First-principles data

Calculations on an isolated [110] wire in vacuum, 0.43 nm in diameter, of ZrN (Fm-3m) (4 atoms per unit cell, composition Zr2N2) with r²SCAN (remark: this method missed its lab check on elements' work functions; magnetic here, unlike the bulk, perhaps spuriously; counted from a Fermi level inside its gap) yield a work function Φ of 3.50 eV.
Calculations on pseudomorphic Hf on Ti(0001) (1 monolayer) with r²SCAN+rVV10 (remark: the slab's magnetism may be an artefact) yield a WF of 4.85 eV, a shortest distance between the first layer and substrate Ti atoms of 2.90 Å, a magnitude of the Hirshfeld spin population N↑ − N↓ per atom in the top layer of 0.05 μ_B and a top-layer εd relative to EF of 1.61 eV.
Calculations on a freestanding 0.61 nm (111) film of CoSi2 (Fm-3m) (atomic layers: 6, termination: Si on Co (both surfaces), as-cut outer layer spacing: 0.77 Å, adsorbate: N (ordered, top surface), coverage: 8.2 atoms/nm²) with r²SCAN (remark: this method missed its lab check on elements' work functions; the adsorbed layer is unstable against desorbing as molecules) yield a work function Φ averaged over both faces of 5.52 eV.
With r²SCAN+rVV10, we obtain for a pseudomorphically strained Al thin film on an adsorbate-free Ta-terminated θ-TaN(0001) substrate (2-monolayer film) (remark: the slab's magnetism may be an artefact) a WF of 4.28 eV, a shortest distance between the first layer and substrate Ta atoms of 2.84 Å, a net Bader charge per atom of the first layer of 0.13 e and a magnitude of the Hirshfeld spin population N↑ − N↓ per atom in the top layer of 0.00 μ_B.
With RPBE on rescaled r²SCAN geometries, we obtain for a freestanding 0.59 nm (001) film of NbAs (I4_1md) (non-symmetric slab, 4 layers of atoms, niobium-terminated upper face decorated with ordered chlorine adatoms at an areal density of 8.3 nm⁻²) (remark: this method missed its lab check on elements' work functions) a work function Φ averaged over both faces of 5.08 eV.
Calculations on an adlayer of atomic H on Ru/Si-terminated CsCl-type RuSi(110) (surface cell area 0.97 nm²) with rev-vdW-DF2 yield a Φ at 1.0 adsorbates per nm² of 5.17 eV, a Δq_Bader per adsorbate (mean, negative for electron gain) at 1.0 nm⁻² of -0.15 e, a Φ at 4.1 adsorbates per nm² of 5.22 eV, a Δq_Bader per adsorbate (mean, negative for electron gain) at 4.1 nm⁻² of -0.14 e, a Φ at 6.2 adsorbates per nm² of 5.40 eV and a Δq_Bader per adsorbate (mean, negative for electron gain) at 6.2 nm⁻² of -0.14 e.
With rev-vdW-DF2, we obtain for an atomic O adlayer on Si-terminated hexagonal MoSi2(10-11) (surface cell area 1.07 nm²) (remark: the surface itself rearranges) a Φ at 21.6 adsorbates per nm² of 5.68 eV and a Δq_Bader per adsorbate (mean, negative for electron gain) at 21.6 nm⁻² of -1.53 e.
Calculations on the OH adlayer on the Si-terminated ZrSi2(021) surface (c < a < b) (surface cell area 0.92 nm²) with rev-vdW-DF2 (remark: the surface itself rearranges; at best metastable in rev-vdW-DF2) yield a Φ at 13.1 adsorbates per nm² of 3.56 eV and a Δq_Bader per adsorbate (mean, negative for electron gain) at 13.1 nm⁻² of -0.80 e.
With r²SCAN+rVV10, we obtain for an Ag(100) substrate with a pseudomorphic Cu coating (3-monolayer film) a WF of 4.32 eV, a shortest distance between the first layer and substrate Ag atoms of 2.66 Å, a net Bader charge per atom of the first layer of 0.06 e, a magnitude of the Hirshfeld spin population N↑ − N↓ per atom in the top layer of 0.00 μ_B and a top-layer εd relative to EF of -2.35 eV.
Calculations on an adlayer of NH on Al/Ni-terminated NiAl(110) (0.94 nm² cell) with rev-vdW-DF2 (remark: the surface itself rearranges; at best metastable in rev-vdW-DF2) yield a Φ at 13.8 adsorbates per nm² of 3.04 eV and a Δq_Bader per adsorbate (mean, negative for electron gain) at 13.8 nm⁻² of -1.34 e.
Calculations on one Li atom on substrate-free monolayer 1H-TaS2 with one vacant Ta site (as adsorbed, periodic sheet model with 47 atoms) with rev-vdW-DF2 yield a work function Φ from the vacuum level on the atom's side of 5.52 eV.
With RPBE on rescaled r²SCAN geometries, we obtain for a freestanding 0.44 nm (110) film of Au (Fm-3m) (3 monolayers) (remark: this method missed its lab check on elements' work functions) a work function Φ of 4.98 eV.